Simulation summary

Calculations on a surface Ta atom (bonded to 5 N, and to C of the adsorbate; 0.6 Å below the adsorbate-free surface's top heavy atom; one of 2 alike) beside intact adsorbed thiophene on bare cubic TaN(100), distorted (coverage 0.65 per nm²) with r2SCAN on r2SCAN+rVV10 geometries (remark: the thin slab distorts; the surface is metastable, as it has a lower form) yield a Bader charge of Ta (ground state) of 1.96 e and a Bader charge of Ta (with the core hole, counting its charge) of 1.44 e. Calculations on a surface Ta atom (bonded to 10 Ta, and to O of the adsorbate; 0.1 Å above the adsorbate-free surface's top heavy atom; one of 4 alike) beside reacted H2O2 (split into 2 × OH (on Ta)) on clean Ta(110) (surface coverage 0.81 nm⁻²) with r2SCAN on r2SCAN+rVV10 geometries (remark: other products may be lower) yield a Bader charge of Ta (ground state) of 0.10 e, a Bader charge of Ta (with the core hole, counting its charge) of -0.58 e and a range of the initial-state Ta 4f7/2 shifts over the like atoms (highest less lowest) of 0.18 eV.